Mo(N(CH3)2)4 surface species on the Si-terminated (110) face of Mo3Si; rev-vdW-DF2 (remark: an adsorbed state has a lower form, perhaps behind a barrier); change in zero-point vibrational energy (ZPVE) upon adsorption: 0.05 eV; Bader net charge Q_ads: 0.39 e; Δφ on adsorption at 2.03 nm² per adsorbate: -1.34 eV; maximum harmonic vibrational wavenumber of the adsorbate: 3013 cm⁻¹
In-O bond-breaking step in wet etching of In2O3 (modeled by the In(OH)F(H2O)-OIn(OH)2(H2O) cluster) by liquid water, 3 further explicit waters, in pure water, hydrolysis; PBE0-D3(BJ)/SMD//B3LYP-D4 (remark: this method missed its lab check; the metal has fewer neighbors than in many solids, so may react far more easily than its film; the metal may hold too few waters; ωB97M-V's barriers on metals are below measured ones; forms with a further bridge, which can be much lower, were left out); Gibbs free energy barrier at 25 °C (largest rise from the reactants or any preceding minimum): 41.6 kJ mol⁻¹; log₁₀(k_TST/s⁻¹) per bond (pure H₂O, 25 °C): 5.5